DFT results

* the aqueous cleavage of the Si-O bond of Si((CH2)3NH2)(OH)2-OSiH3 (a cluster model of a low-k film or a silane's monolayer) by water, 3 further explicit waters, in pure water, associative path: ωB97M-V/SMD//B3LYP-D4 (remark: this method missed its lab check) Gibbs free energy of association of the separated reactants into the reactant complex at 25 °C 9.4 kJ/mol, ΔG_TS1 relative to the sum of the isolated reactants (Si–O bond making, T = 25 °C) 64.5 kJ/mol, Gibbs free energy at 25 °C of adduct intermediate Int1 referenced to the infinitely separated reactants 63.1 kJ/mol, second-intermediate free energy referenced to the free reactants (adduct, 25 °C) 52.2 kJ/mol, Gibbs free energy change from the isolated reactants to transition state 3 (silicon–oxygen bond scission) at 25 °C 61.5 kJ/mol, relative Gibbs energy of the post-reaction complex (25 °C, separated reactants as zero) 16.4 kJ/mol
* Hf-N bond breaking by aqueous HCl etchant on surface-oxidized Hf nitride (surface cluster model Hf(OH)3-NHHf(OH)3), 3 extra explicit H2O, [preassociated etchant] = 1 M, via initial coordination of the entering group to the metal: PBE0-D3(BJ)/SMD//B3LYP-D4 (remark: this method missed its lab check; includes the metal's uptake of water; the metal may hold too few waters; forms with a further bridge, which can be much lower, were left out) Gibbs free energy of association of the separated reactants into the reactant complex at 25 °C -166.9 kJ/mol, ΔG_TS1 relative to the sum of the isolated reactants (Hf–Cl bond making, T = 25 °C) -139.4 kJ/mol, ΔG(INT) relative to isolated reactants (bond unbroken, new metal-bound group other than H₂O, T = 25 °C) -183.7 kJ/mol, Gibbs energy at 25 °C of the second transition state, where the hafnium–nitrogen bond breaks, referenced to infinitely separated reactants -126.8 kJ/mol, relative Gibbs energy of the post-reaction complex (25 °C, separated reactants as zero) -216.4 kJ/mol
* Si–Ge bond cleavage in Si(GeH3)(OH)2-GeH3 (a cluster model of SiGe) by NH2O⁻ in aqueous solution, 3 additional explicit water molecules, 1 M etchant, associative mechanism: r2SCAN-D4/SMD//B3LYP-D4 (remark: this method missed its lab check) Gibbs free energy of association of the separated reactants into the reactant complex at 25 °C -32.1 kJ/mol, relative Gibbs energy of TS1 (Si-O bond forming and H transfer, 25 °C, separated reactants taken as zero) 8.9 kJ/mol, Gibbs free energy at 25 °C of adduct intermediate Int1 referenced to the infinitely separated reactants -17.0 kJ/mol, Gibbs energy at 25 °C of the second transition state, where the silicon–germanium bond breaks, referenced to infinitely separated reactants -7.9 kJ/mol, relative Gibbs energy ΔG of INT2 (bond cleaved, incoming group bound to the central atom, 25 °C, separated reactants as zero) -40.1 kJ/mol, G(TS3, H transfer) − G(isolated reactants) at 25 °C -38.4 kJ/mol
* the aqueous cleavage of the Al-N bond of Al(OH)2(H2O)-NHAl(OH)2(H2O) (a cluster model of AlN) by acetic acid, 3 further explicit waters, etchant at 1 mol/L, a path on which the metal first binds the new group: PBE0-D3(BJ)/SMD//B3LYP-D4 (remark: this method missed its lab check; includes the metal's uptake of water; the metal may hold too few waters; forms with a further bridge, which can be much lower, were left out) Gibbs free energy of association of the separated reactants into the reactant complex at 25 °C -12.2 kJ/mol, ΔG_TS1 relative to the sum of the isolated reactants (Al–O bond making, T = 25 °C) 9.3 kJ/mol, ΔG(INT) relative to isolated reactants (bond unbroken, new metal-bound group other than H₂O, T = 25 °C) -19.6 kJ/mol, Gibbs free energy of TS2 (Al–N bond cleavage with H transfer) relative to the separated reactants at 25 °C 28.5 kJ/mol, relative Gibbs energy of the post-reaction complex (25 °C, separated reactants as zero) -48.9 kJ/mol